Simulation summary

ordered Ge$_{0.375}$Si$_{0.625}$ [Cm] was studied in PBEsol, where its mean electron mass equals 0.26 m_e.
A sheet of alpha-PtO2 [P-3m1] (4 layers) was studied in r2SCAN, where its mean electron mass equals 0.91 m_e.
Within PBE+D3(BJ), SiS$_{2}$ [P4$_{2}$/nmc] is found to have a mean electron mass of 0.38 m_e.
Within LDA+U, W$_{2}$CrMoO$_{12}$ [Cm] (remark: doubtful) is found to have a mean electron mass of 2.41 m_e.